YIn3 on InAlAs2(110) by r²SCAN -> interface energy 0.34 J m⁻²
PtTe on GaN(000-1) by r²SCAN -> interface energy 1.22 J m⁻²